DFT results

We ran r2SCAN+rVV10 on PdBi2F8 in C2/m and found that its principal component of the electric field gradient at the bismuth site is 11.7 ×10²¹ V/m², its EFG asymmetry parameter η at the Bi site is 0.56, its Bi NQCC (absolute value) is 120 MHz and its frequency of the uppermost Bi NQR line is 19.4 MHz. When Zn2FeTi6 in P-62m is calculated with r2SCAN, the 3d orbital population per Ti atom (occupied states) is 3.0, the Ti 3d-band center vs. E_F (occupied states) is -1.28 eV, the 3d orbital population per Fe atom (occupied states) is 7.0, the Fe 3d-band center vs. E_F (occupied states) is -2.17 eV, the 3d orbital population per Zn atom (occupied states) is 9.9 and the Zn 3d-band center vs. E_F (occupied states) is -7.04 eV. When Ga2YbSe4 in Cccm is calculated with r2SCAN+rVV10, the interband ε_2 at 3 eV is 1.1 and the interband ε_2 at 5 eV is 8.1. We ran r2SCAN on Al2IrFe in Fm-3m and found that its ε_1 at 633 nm is -1.4 and its imaginary part of the dielectric function at 633 nm is 17. When PdEuGe3 in I4mm is calculated with r2SCAN, the 5d-projected local density of states at the Fermi level per eV per europium atom is 0.24, the 4f-projected local density of states at the Fermi level per eV per europium atom is 0.49, the 4d-projected local density of states at the Fermi level per eV per palladium atom is 0.18, the 4s-projected local density of states at the Fermi level per eV per germanium atom is 0.052 and the 4p-projected local density of states at the Fermi level per eV per germanium atom is 0.30. We ran r2SCAN on Ga6Rh7La4 in Im-3m and found that its reflectivity at 450 nm is 52 %, its reflectivity at 550 nm is 48 %, its reflectivity at 633 nm is 47 % and its reflectivity at 650 nm is 49 %. We ran r2SCAN+rVV10 on InK5I6 in C2/m and found that its average net Bader charge per K atom is 0.83 e, its average net Bader charge per In atom is 0.64 e and its average net Bader charge per I atom is -0.79 e. We ran r2SCAN on TiCuLa2S5 in Cmc2_1 and found that its maximum local spin magnetic moment μ_spin within a sphere is 0.67 μB and its energy change from the most favourable altermagnetic order to the most favourable competing order is -31 meV per magnetic atom. When LaIrSn2 in Cmcm is calculated with r2SCAN, the 5s orbital population per Sn atom (occupied states) is 1.4, the Sn 5s-band center vs. E_F (occupied states) is -7.77 eV, the 5p orbital population per Sn atom (occupied states) is 2.6 and the Sn 5p-band center vs. E_F (occupied states) is -3.24 eV. When SnNiSb in Pmn2_1 is calculated with r2SCAN, the shear modulus is 31.2 GPa, the modulus of elasticity is 83.8 GPa, the Poisson ratio is 0.34, the crystal density is 7.95 g/cm^3, the inverse volume compressibility is 86.4 GPa and the elastic anisotropy index Aᵁ is 13. We ran r2SCAN+rVV10 on Pa2SrCl11 in I4/mcm and found that its DOS at E_F with SOC is 0.80 per eV per atom. We ran r2SCAN on Sr2Ni3IrGe4 in P-4m2 and found that its ħω_p is 4.27 eV, its v_F,rms is 5.08 ×10⁵ m/s, its interconnect figure of merit ρλ is 14.4 ×10⁻¹⁶ Ω m², its lowest free-carrier plasma energy is 2.79 eV, its largest principal value of ω_p is 4.84 eV and its ρλ product along the best axis is 10.9 ×10⁻¹⁶ Ω m². When (NH4)2ReBr6 in Fm-3m is calculated with r2SCAN+rVV10, the mean-field transition temperature T_MF is 41 K, the asymptotic Curie temperature is -123 K, the bandwidth of spin-wave excitations is 14 meV and the maximum spin wave speed c_max is 11 km s⁻¹. When TaLaSr2N4 in Pmn2_1 is calculated with r2SCAN shifted to the HSE06 gap, the refractive index at 589 nm for light polarized along a is 2.47, the n (E ∥ b, λ = 589 nm) is 2.39 and the RI at 589 nm (along c) is 2.40. When Cr4MnCuS8 in F-43m is calculated with HSE06, the theoretical E_g (one spin channel) is 2.55 eV. We ran r2SCAN on ScVPd6 in P4/mmm and found that its ħω_p is 3.11 eV, its v_F,rms is 3.31 ×10⁵ m/s, its interconnect figure of merit ρλ is 19.2 ×10⁻¹⁶ Ω m², its lowest free-carrier plasma energy is 2.05 eV, its largest principal value of ω_p is 3.52 eV and its ρλ product along the best axis is 14.9 ×10⁻¹⁶ Ω m².